1. LaYTa$_2$O$_8$ (C2), (001) plane strained biaxially by -0.75%: GGA-PBE longest distance from O to its first shell of neighbours 1.961 Å, strain normal to the (001) plane 0.685 %